Computed values

B2GP-PLYP-D3(BJ)//ωB97X-D3(BJ) run on gas-phase dissociation AlMe2(CH2SiMe3) → AlMe2 + CH2SiMe3 (remark: not checked against measurements) finished: bond strength (BDE, 0 K) = 3.56 eV
GGA-PBEsol run on zincite (ZnO), interstitial hydrogen atom, in the lowest-lying minimum on its diffusion path (remark: a rival form or path lies close; not checked against measurements) finished: minimum principal component of the elastic dipole tensor, charge state +1, Fermi level at the valence band maximum (positive for expansion) = 8.3 eV, P2 (principal elastic dipole components ordered P1 ≤ P2 ≤ P3, positive = expansive), q = +1, EF = E_VBM = 8.6 eV, P1 in the +1 charge state for EF = Ev (elastic dipole principal values ordered P1 ≥ P2 ≥ P3, positive for dilatation of the crystal) = 8.6 eV
r2SCAN+rVV10 run on short-circuited Mo(110)/Hf0.5Zr0.5O2(001)/Mo(110) capacitor with a polar Pca2_1 film, 8 cation planes thick, ordered alloy, bcc Mo strained to fit the film, abrupt single-domain model, polarization counted from cubic fluorite, polarized from bottom to top, with one O vacancy between cation planes 7 and 8 from the bottom, on a site that is fourfold in the bulk, one per 79 Å², neutral cell (remark: not checked against measurements) finished: uncorrected E_form per vacancy with μ set by O2 at 0 K = 5.99 eV, ΔNe (Bader, defect to bottom electrode's own atoms) = -0.01, defect-induced Bader electron gain of the top electrode's own atoms = 0.05
ωB97M-V/SMD//B3LYP-D4 with no outer waters run on aqueous-phase [VO(OH)3], tetrahedral configuration, multiplicity 1 finished: V–oxo Wiberg bond index = 2.01, V–OH Wiberg bond index = 0.94
r2SCAN on HSE06 geometries run on Si-I, aluminum–iron complex (Al_Si–Fe_i), charge 0, spin 3/2, about Cs symmetry, nucleus: Al with 4 Si at 2.38 to 2.49 Å and 1 Fe at 2.46 Å, part of the defect, 2.46 Å from the atom with the most spin finished: quadrupole coupling constant CQ(²⁷Al) = -11.2 MHz, net unpaired spin inside the atomic Voronoi polyhedron = 0.061 electrons
PBE0-D3(BJ) run on gas-phase reaction Ni(EtCp)2 + H2O → Ni(EtCp)(OH) + EtCpH finished: imaginary frequency of the transition state (absolute value) = 764 cm-1, length of the O-H bond being cleaved at the first-order saddle point = 1.400 Å, length of the Ni-C bond being cleaved at the first-order saddle point = 3.186 Å, C-H distance of the forming bond at the TS = 1.261 Å, Ni-O distance of the forming bond at the TS = 1.910 Å
RPBE//rev-vdW-DF2 run on dissociation of adsorbed HfNCl into adsorbed HfN and Cl on Hf/N-terminated HfN(100) (remark: this method puts whole depositions too far uphill; the program warned about an electronic state) finished: reaction energy for separately adsorbed reactants and products = 0.26 eV
HSE06 ΔSCF on r2SCAN+rVV10 geometries run on gaseous bis(1-dimethylamino-2-methyl-2-propoxo)tin (Sn(dmamp)2), C atom (bonded to O and 3 C; one of 2 alike), isolated molecule finished: vacuum-referenced C 1s core-level binding energy calibrated against one experimental peak = 291.22 eV, EB(C 1s) − EB(C 1s of C bonded to 4 H in gas-phase CH4) = 0.38 eV
r²SCAN run on amorphous In-Ga-Zn oxide (In:Ga:Zn = 1:3:6), O atom (neighbours Ga at 1.79 Å (which has 4 O), Zn at 1.89 Å (4 O), Zn at 1.97 Å (5 O)), defect-free, quenched sample 2 (remark: not checked against measurements; a learned potential made the glass) finished: O 1s binding energy shift in the initial-state approximation, relative to the O mean in the pristine film = -0.19 eV
HSE06 (relaxed in HSE06) run on F on O's site in amorphous In-Ga-Zn oxide (In:Ga:Zn = 1:3:2), at an O site originally bonded to Ga at 1.89 Å, Zn at 1.99 Å, Zn at 1.99 Å, Zn at 2.00 Å, Fermi level at the conduction band minimum, against ½F2 and ½O2 (remark: a learned potential made the glass; not checked against measurements; one site in one model) finished: formation energy at charge +1 = -0.48 eV
optB88-vdW//r2SCAN+rVV10 run on amorphous TiO2 with 4.1 OH/nm², reaction O-H* + HfCp(OMe)3 → O-Hf(C5H5)(OMe)2* + MeOH (HfCp(OMe)3 = (cyclopentadienyl)trimethoxohafnium), simulation cell cross-section 1.46 nm² (remark: r2SCAN+rVV10 missed its lab check on barriers; one patch of a glass that a learned potential made) finished: activation energy Ea referenced to the adsorbed state = 0.37 eV, transition-state energy referenced to the reactants at infinite separation = -1.87 eV
r²SCAN run on MgO (Fm-3m), aluminum–hydrogen complex (Al_Mg–H_i), ground-state structure at each charge state q (remark: not checked against measurements) finished: P_min (q = 0), lowest principal value of the elastic dipole tensor Pij (P > 0 for expansion) = 4.0 eV, median of the three elastic dipole tensor eigenvalues for the defect with charge 0 (positive when the crystal tends to expand) = 5.6 eV, largest eigenvalue of the defect force-dipole tensor at charge 0 (positive when the defect expands the lattice) = 11.5 eV
RPBE//r2SCAN+rVV10 run on Mo(110)-(2×1)-O (0.5 ML, threefold hollow sites) after adsorption of 21.5 F atoms/nm², reaction F(g) → F(surface), 1.12 nm^2 surface supercell (remark: r2SCAN+rVV10 missed its lab check; a rebuilt layer, which a real surface needn't reach) finished: average ΔE of reaction over the coverage range from zero to the present coverage = -3.99 eV
ωB97X-D3(BJ) run on gaseous MgCl(NCO)⁻, doublet, anion of: chloro(isocyanato)magnesium finished: Mg-Cl internuclear distance = 2.298 Å, Mg-N internuclear distance = 1.981 Å, ∠Cl–Mg–N = 116 °
optB88-vdW//rev-vdW-DF2 run on c-BP (remark: not checked against measurements) finished: harmonic Gibbs formation energy at 200 °C vs. α-boron and black phosphorus = -0.427 eV per atom, harmonic Gibbs formation energy at 300 °C vs. α-boron and black phosphorus = -0.422 eV per atom, harmonic Gibbs formation energy at 400 °C vs. α-boron and black phosphorus = -0.417 eV per atom
r2SCAN+rVV10 run on GaCl3 adsorbed at the fluorinated (0001) face of α-Al2O3, 15.3 bridging F per square nanometre, undissociated, 0.73 molecules/nm² finished: E_def(surface) = 0.01 eV, ΔE_def of the adsorbate = 0.01 eV, adsorbate-surface interaction energy E_int at the adsorbed geometry = -0.41 eV, adsorption energy contribution from nonlocal vdW correlation = -0.27 eV, adsorption ΔZPE = 0.01 eV, largest harmonic wavenumber of the adsorbed species = 461 cm-1
r²SCAN run on interstitial H in non-crystalline Ga-Zn oxide of metal ratio Ga:Zn = 1:1, 162-atom model no. 7, EF = E_CBM, chemical potential from ½H2 (remark: a learned potential made the glass; the activation energy is too high, to judge by measurements) finished: formation plus migration energy for long-range diffusion, from the lowest-energy site, charge state +1 = 0.60 eV
CCSD(T)//ωB97X-D3(BJ) run on O-atom loss on electron ionization of gaseous PtOF2 (products: PtF2⁺ + O + 2 e⁻) (remark: not checked against measurements) finished: thermochemical reaction threshold ΔE(0 K) = 13.97 eV
GGA-PBEsol run on cluster of 6 Fe atoms on a MoS2 monolayer, no reaction with the surface (remark: the same calculation in r2SCAN+rVV10 missed its lab check; its magnetic state differs between methods; the flat form isn't level) finished: energy of the heaped or upright form less the flat-lying form = -1.38 eV
PBEsol (partly with r2SCAN force constants) + T-matrix run on c-BAs, antimony-for-arsenic substitution, neutral charge state (remark: not checked against measurements) finished: resonant frequency of phonon–defect scattering = 3.8 THz
one-shot HSE06 on r2SCAN+rVV10 orbitals and geometries run on Pca2_1 ZrO2 (001) slab in vacuum (6 cation layers), polar direction [001], HCl taken up on top and bottom (2 each per 27 Å² cell), faces identified by the polarization of the freshly cut slab (remark: not checked against measurements; the film left that phase as it relaxed, and what it became depends on the search; sensitive to the arrangement of H; the k-mesh can miss a band edge) finished: IP of the P+ surface = 8.67 eV, ionization potential of the negatively polarized surface = 8.68 eV, electron affinity of the positive polar surface = 3.79 eV, χ (P⁻ surface) = 3.79 eV, calculated energy gap (counting any surface states) = 4.89 eV
HSE06 on r2SCAN geometries run on indium zinc oxide (amorphous, 1 In per 2 Zn), Zn atom (neighbours O at 1.96, 1.96, 2.00 and 2.00 Å; H at 1.69 Å; nearest metal Zn at 2.96 Å; 1.69 Å from the defect) at interstitial H (charge 0; as H on metal; nearest metals Zn at 1.7 Å, In at 2.1 Å, In at 2.5 Å, Zn at 2.9 Å and Zn at 3.0 Å) (remark: a learned potential made the glass; the structure isn't a minimum in HSE06; the isotropic part lacks core polarization; this form is never the stable one in HSE06) finished: isotropic part of the ⁶⁷Zn hyperfine interaction = -61.4 MHz, smallest-magnitude principal value of the ⁶⁷Zn hyperfine tensor = -44.7 MHz, ⁶⁷Zn hyperfine tensor eigenvalue of second-largest magnitude = -59.9 MHz, largest-magnitude principal value of the ⁶⁷Zn hyperfine tensor = -79.5 MHz
vdW-DF2 run on SiMeCl3 adsorbed on bare Ir(111), coverage 0.98 per nm², reacted: split into SiCH3Cl2 (on Ir) and Cl (on Ir), 1 Si-Cl bond opened (remark: the same calculation in r2SCAN+rVV10 missed its lab check; other products may be lower) finished: reactive adsorption energy from the gas (negative if exothermic) = -0.91 eV
LAK on r2SCAN geometries run on amorphous multicomponent oxide with In, Ga and Zn cations in a mole ratio of 2:1:2, O atom (bonded to 1 In and 2 Ga; 3.03 Å from the defect) at interstitial H (charge -1; as H on metal; nearest metals Ga at 1.6 Å, Ga at 2.1 Å, Zn at 2.9 Å, Ga at 3.2 Å and Ga at 3.2 Å) (remark: such values missed their lab check; a learned potential made the glass; usually not the lowest form at this charge; the sign means little, as η is near 1) finished: nuclear quadrupole coupling constant C_Q of ¹⁷O = 4.50 MHz